Computed values

Within MS1, the (010) facet of Li5NBr2 [#71] (d_slab = 14.9 Å) (remark: doubtful: it includes the strain energy of another functional's geometry) is found to have a surface formation energy of 0.37 J/m².
The (010) surface of Rh5Si3 [Pbam] (10.1 Å film) was studied in WC (remark: doubtful: it includes the strain energy of another functional's geometry), where its surface formation energy equals 2.22 J/m².
Within AM05, the (101) facet of Zr4FeAg [#124] (d_slab = 8.4 Å) (remark: doubtful: it includes the strain energy of another functional's geometry) is found to have a surface formation energy of 1.85 J/m².
Within DFT (r2SCAN), the (100) facet of AgCu9 [#12] (d_slab = 8.1 Å) is found to have a surface formation energy of 1.80 J/m².
The (10-10) facet of Y3AuZn2 [#164] (d_slab = 13.0 Å) was studied in DFT-PBEsol, where its surface formation energy equals 1.28 J/m².
The (100) facet of AgInGeO4 [#82] (d_slab = 8.1 Å) was studied in DFT (LDA) (remark: doubtful: it includes the strain energy of another functional's geometry), where its surface formation energy equals 0.90 J/m².
Within PET-OMat-S (machine-learned potential), the (001) facet of Au6Ag5Ge [#71] (d_slab = 12.2 Å) is found to have a surface formation energy of 0.86 J/m².
Within MACE-MPA-0 (machine-learned potential), the (110) facet of CaBi2O4 [#43] (d_slab = 8.2 Å) is found to have a surface formation energy of 0.26 J/m².
The (100) facet of MgCd2S2Se [#44] (d_slab = 6.2 Å) was studied in hybrid DFT (HSE06), where its surface formation energy equals 0.46 J/m².
The (10-10) surface of Sc2SnN [P63/mmc] (14.1 Å film) was studied in optB88-vdW (remark: doubtful: it includes the strain energy of another functional's geometry), where its surface formation energy equals 1.84 J/m².
Within MACE-MPA-0 (machine-learned potential), the (100) facet of Ba2CdB2O6 [#12] (d_slab = 8.5 Å) is found to have a surface formation energy of 0.73 J/m².
Within SevenNet-0 (machine-learned potential), the (100) facet of ScNiSi3 [#65] (d_slab = 5.7 Å) is found to have a surface formation energy of 1.23 J/m².
The (110) facet of Sc3Rh2Pt [#123] (d_slab = 9.1 Å) was studied in SevenNet-0 (machine-learned potential), where its surface formation energy equals 1.24 J/m².
The (110) facet of IrCo2Ga [#216] (d_slab = 4.1 Å) was studied in DFT (r2SCAN), where its surface formation energy equals 1.78 J/m².
Within PET-OMat-S (machine-learned potential), the (100) surface of Mg2Ag2In [P4/mbm] (11.3 Å film) is found to have a surface formation energy of 0.74 J/m².
Within TM, the (100) surface of ScHf2Si2 [P4/mbm] (3.5 Å film) (remark: doubtful: it includes the strain energy of another functional's geometry) is found to have a surface formation energy of 2.52 J/m².
Within DFT-PBEsol, the (10-10) facet of Ni2AuIn [#183] (d_slab = 14.6 Å) is found to have a surface formation energy of 1.36 J/m².
The (001) surface of Zr2MoSi6 [C222] (13.4 Å film) was studied in DFT (r2SCAN), where its surface formation energy equals 1.68 J/m².
Within DFT (r2SCAN), the (10-11) facet of Nb2Co3Zn2 [#166] (d_slab = 10.7 Å) is found to have a surface formation energy of 2.34 J/m².
The (100) surface of Sc3CAs [Cmcm] (7.1 Å film) was studied in SOGGA (remark: doubtful: it includes the strain energy of another functional's geometry), where its surface formation energy equals 1.78 J/m².
Within DFT-PBEsol, the (010) surface of Bi3TeSe3 [P21/m] (8.1 Å film) is found to have a surface formation energy of 0.29 J/m².
The (100) surface of RbCrI3 [C2/m] (6.8 Å film) was studied in r²SCAN+rVV10 (remark: doubtful: it includes the strain energy of another functional's geometry), where its surface formation energy equals 0.17 J/m².
Within DFT-PBEsol, the (010) facet of V2Ti2O7 [#2] (d_slab = 10.0 Å) is found to have a surface formation energy of 0.89 J/m².
The (010) facet of Sb2Se3 [#11] (d_slab = 6.0 Å) was studied in DFT-PBEsol, where its surface formation energy equals 0.44 J/m².
Within hybrid DFT (HSE06), the (001) facet of TaPt2 [#63] (d_slab = 4.7 Å) (remark: doubtful: it includes the strain energy of another functional's geometry) is found to have a surface formation energy of 1.97 J/m².
The (001) facet of Au5Ag2 [#15] (d_slab = 11.2 Å) was studied in rev-vdW-DF2 (remark: doubtful: it includes the strain energy of another functional's geometry), where its surface formation energy equals 1.26 J/m².
The (001) surface of Sc5S2 [C2/c] (9.3 Å film) was studied in DFT-PBEsol, where its surface formation energy equals 1.37 J/m².
Within DFT-PBEsol, the (100) facet of Co3Ni2O8 [#12] (d_slab = 13.3 Å) (remark: doubtful) is found to have a surface formation energy of 0.66 J/m².
The (101) facet of BaIr2B2 [#139] (d_slab = 3.7 Å) was studied in DFT-PBEsol, where its surface formation energy equals 1.61 J/m².
The (10-11) surface of NaMnCl3 [R-3] (21.6 Å film) was studied in DFT (r2SCAN), where its surface formation energy equals 0.30 J/m².
Within MACE-MPA-0 (machine-learned potential), the (001) surface of VNbO4 [P2/c] (5.0 Å film) is found to have a surface formation energy of 0.97 J/m².
The (10-10) surface of Ti3Co2Au3 [P-62m] (11.8 Å film) was studied in vdW-DF3-opt2 (remark: doubtful: it includes the strain energy of another functional's geometry), where its surface formation energy equals 2.55 J/m².